Computed values

Compound & Space group & Theory & Lowest optical phonon at the zone centre (negative if imaginary) [cm⁻¹] \\
\hline
Br$_3$CdCl$_3$RbSb & P1, triclinic & SOGGA & 23.72 \\
SnGeSeTe & R3m & BEEF-vdW & 51.24 \\